Calculations on rhombohedral Ti2Hf2C3N in R3m, rhombohedral with r2SCAN yield a total magnetic moment per atom of 0.00 μB per atom.

With r2SCAN+rVV10 with HSE06 band edges, we obtain for the AlPO4(0001)/GaPO4(0001) interface an Ev(AlPO4) - Ev(GaPO4) of -0.00575 eV and an Ec(AlPO4) - Ec(GaPO4) of 1.12 eV.

Calculations on MgS(100) on Sr3P2O8(01-12) with r2SCAN+rVV10 yield an interface separation energy of 0.831 J/m2, a shortest interatomic distance across the interface of 2.07 Å and a dipole potential step across the interface of 1.69 eV.

Calculations on Pm-3m LaPb3(100) on Fm-3m MgO(100) with r2SCAN+rVV10 yield a shortest interatomic distance across the interface of 2.71 Å and a dipole potential step across the interface of 0.965 eV.

With r2SCAN+rVV10 with HSE06 band edges, we obtain for the MgF2(101)/Bi2O2Se(112) interface, coincidence cell 2 an Ev(MgF2) - Ev(Bi2O2Se) of -5.22 eV and an Ec(MgF2) - Ec(Bi2O2Se) of 3.46 eV.

With r2SCAN+rVV10 with HSE06 band edges, we obtain for the ThOSe(001)/BaSnO3(100) interface, coincidence cell 3 an Ev(ThOSe) - Ev(BaSnO3) of 1.73 eV and an Ec(ThOSe) - Ec(BaSnO3) of 0.453 eV.

Calculations on 1L-MoO3/1L-CdI2 with r2SCAN+rVV10 (remark: unreliable, as it has next to no gap) yield a binding energy per unit area of 7.51 meV/Å^2, an interfacial distance of 3.21 Å and an interlayer dipole step of 0.391 eV.

With r2SCAN+rVV10 with HSE06 band edges, we obtain for the SrTiO3(110)/Ba2TiO4(10-1) interface an Ev(SrTiO3) - Ev(Ba2TiO4) of 0.317 eV and an Ec(SrTiO3) - Ec(Ba2TiO4) of -2.11 eV.